r2SCAN meta-GGA predicts that an O atom (bonded to 2 Ga and 1 Zn at 1.83 to 1.92 Å) in a-InGaZnO (In:Ga:Zn = 2:3:1) (no defects, quench #4) (remark: such values missed their lab check; a learned potential made the glass) has a ¹⁷O C_Q of 4.73 MHz and an asymmetry η_Q of the quadrupole coupling tensor of 0.57.

r2SCAN meta-GGA gives an O atom (bonded to 2 In, 1 Ga and 1 Zn; 3.77 Å from the defect) at interstitial H (charge +1; as a hydroxyl; nearest metals Zn at 2.2 Å, Zn at 2.4 Å, Zn at 2.4 Å, Zn at 2.5 Å and Zn at 3.2 Å) in a-InGaZnO (In:Ga:Zn = 2:1:3) (remark: such values missed their lab check; a learned potential made the glass; includes a lasting rearrangement of the glass) a ¹⁷O C_Q of -3.55 MHz and an asymmetry η_Q of the quadrupole coupling tensor of 0.62.

r2SCAN meta-GGA predicts that an O atom (bonded to 3 Ga; 3.60 Å from the defect) at an O vacancy holding two H (charge 0; as two H on metals; the missing O was bonded to 1 In and 2 Ga; nearest metals Ga at 2.0 Å, In at 2.0 Å, Ga at 2.4 Å, Ga at 3.0 Å and Ga at 3.2 Å) in amorphous In-Ga oxide (In:Ga = 1:5) (remark: such values missed their lab check; a learned potential made the glass) has a ¹⁷O C_Q of 5.55 MHz and an asymmetry η_Q of the quadrupole coupling tensor of 0.65.

r2SCAN meta-GGA predicts that an O atom (bonded to 1 Ga and 3 Zn; 3.04 Å from the defect) at an O vacancy holding two H (charge 0; as two H on metals; the missing O was bonded to 2 Ga and 1 Zn; nearest metals Zn at 1.7 Å, Ga at 2.3 Å, Ga at 2.3 Å, Zn at 3.4 Å and Ga at 3.4 Å) in amorphous gallium zinc oxide with an atomic Ga:Zn ratio of 1:2 (remark: such values missed their lab check; a learned potential made the glass) has a ¹⁷O C_Q of -3.04 MHz and an asymmetry η_Q of the quadrupole coupling tensor of 0.79.

HSE06 on r²SCAN geometries gives an O atom (of a hydroxyl; neighbours Ga at 1.90 Å (which has 4 O), Zn at 2.20 Å (4 O), In at 2.34 Å (6 O); H at 0.979 Å; 0.98 Å from the defect) at two interstitial H from a split H2 (charge 0; as one H on metal and a hydroxyl; the metals nearest to either H are Zn at 1.6 Å, Zn at 1.9 Å, Ga at 2.3 Å, Zn at 2.5 Å and In at 2.7 Å) in a-InGaZnO (In:Ga:Zn = 3:1:2) (remark: such values missed their lab check; a learned potential made the glass; includes a lasting rearrangement of the glass) a ¹⁷O C_Q of -5.76 MHz and an asymmetry η_Q of the quadrupole coupling tensor of 0.35.

LAK on r²SCAN geometries gives an O atom (bonded to 2 In and 2 Zn; 2.41 Å from the defect) at an O vacancy with one H 2.8 Å away (charge -1; as H on metal; the missing O was bonded to 3 In; the metals nearest to the vacant site are In at 1.6 Å, In at 1.8 Å, In at 2.3 Å, In at 3.2 Å and Ga at 3.6 Å) in amorphous In-Ga-Zn oxide (In:Ga:Zn = 3:1:1) (remark: such values missed their lab check; a learned potential made the glass; it may ionize in a larger cell; metals trap two of the electrons, and in HSE06 such forms are almost never as stable as charge +1; the sign means little, as η is near 1) a ¹⁷O C_Q of 2.28 MHz.

HSE06 on r²SCAN geometries predicts that an O atom (bonded to 3 In and 1 Zn at 2.10 to 2.45 Å) in amorphous indium zinc oxide with an atomic In:Zn ratio of 1:2 (no defects, quench #6) (remark: such values missed their lab check; a learned potential made the glass) has a ¹⁷O C_Q of 4.06 MHz.

r2SCAN meta-GGA gives an O atom (bonded to 1 In and 2 Zn; 2.78 Å from the defect) at two interstitial H from a split H2 (charge 0; as one H on metal and a hydroxyl; the metals nearest to either H are Zn at 1.7 Å, Zn at 2.0 Å, In at 2.5 Å, In at 2.6 Å and In at 2.6 Å) in amorphous In-Ga-Zn oxide (In:Ga:Zn = 5:1:3) (remark: such values missed their lab check; a learned potential made the glass) a ¹⁷O C_Q of 3.53 MHz and an asymmetry η_Q of the quadrupole coupling tensor of 0.42.

LAK on r²SCAN geometries predicts that an O atom (bonded to 3 In and 1 Zn; 3.70 Å from the defect) at an O vacancy holding two H (charge 0; as two H on metals; the missing O was bonded to 1 In and 2 Zn; nearest metals Zn at 1.9 Å, In at 2.1 Å, Zn at 2.1 Å, Zn at 2.8 Å and Zn at 3.0 Å) in a-InGaZnO (In:Ga:Zn = 5:1:6) (remark: such values missed their lab check; a learned potential made the glass; includes a lasting rearrangement of the glass) has a ¹⁷O C_Q of 2.63 MHz.

r2SCAN meta-GGA gives an O atom (bonded to 2 In and 2 Zn; 3.59 Å from the defect) at an O vacancy with one H 4.6 Å away (charge +1; as H on metal; the missing O was bonded to 1 In and 3 Zn; the metals nearest to the vacant site are Zn at 1.9 Å, Zn at 2.3 Å, In at 2.6 Å, Zn at 2.9 Å and Ga at 3.2 Å) in amorphous InGaZnO4 (cooled at 270 K/ps) (remark: such values missed their lab check; a learned potential made the glass; includes a lasting rearrangement of the glass) a ¹⁷O C_Q of -1.95 MHz and an asymmetry η_Q of the quadrupole coupling tensor of 0.39.

HSE06 on r²SCAN geometries gives an O atom (bonded to 4 In; 2.85 Å from the defect) at interstitial H (charge -1; as H on metal; nearest metals In at 2.1 Å, In at 2.2 Å, In at 2.4 Å, In at 2.5 Å and In at 3.2 Å) in amorphous In2O3 (remark: such values missed their lab check; a learned potential made the glass; usually not the lowest form at this charge; includes a lasting rearrangement of the glass) a ¹⁷O C_Q of 1.87 MHz.

r2SCAN meta-GGA gives an O atom (neighbours Ga at 1.88 Å (which has 4 O), Zn at 1.95 Å (3 O), In at 2.16 Å (5 O); 2.08 Å from the defect) at an O vacancy holding one H (charge -1; as H on metal; the missing O was bonded to 1 In, 1 Ga and 1 Zn; nearest metals Ga at 1.7 Å, In at 2.0 Å, Zn at 2.2 Å, Ga at 3.2 Å and Ga at 3.7 Å) in a-InGaZnO (In:Ga:Zn = 1:4:1) (remark: such values missed their lab check; a learned potential made the glass; metals trap two of the electrons, and in HSE06 such forms are almost never as stable as charge +1) a ¹⁷O C_Q of 4.70 MHz and an asymmetry η_Q of the quadrupole coupling tensor of 0.29.